At the HSE06 at r2SCAN's lattice level, F$_{O}$–V$_{Si}$ in low quartz (SiO$_2$) (charge state -2, C1 symmetry) shows a d(F–Si) at the defect of 1.562 angstrom.
According to r2SCAN+rVV10, an F atom (bonded to Si of the surface; one of 2 alike) of reacted F2 (split into 2 × F (on Si)) on F/Si(100)-(2×1) (1 ML, one F per dimer atom) (areal coverage of 0.85 per square nanometer) (remark: other products may be lower) has an interatomic distance of the F-Si bond (adsorbate to substrate) of 1.58 angstrom and a Δz above the uppermost heavy atom of the adsorbate-free surface of -0.1 angstrom.
At the r2SCAN+rVV10 level, an F atom (in C2H6FSi; bonded to Si, and to Al of the surface) of reacted SiMe3F (split into C2H6FSi (on Al and O) and CH3 (on Al)) on bare α-Al2O3(0001) (coverage 0.73 per nm²) (remark: other products may be lower) shows a F-Si bond distance of 1.74 angstrom, an interatomic distance of the F-Al bond (adsorbate to substrate) of 1.84 angstrom and a Δz above the uppermost heavy atom of the adsorbate-free surface of 1.9 angstrom.